formula; symmetry; case; method; E(ε) − E(0) [meV/atom]; uniaxial stress σ (positive in tension) [GPa]
tetragonal ZnCdMg2O4; P-4m2; +1% uniaxial strain along [001], other dimensions held; optPBE-vdW; 0.452; 1.340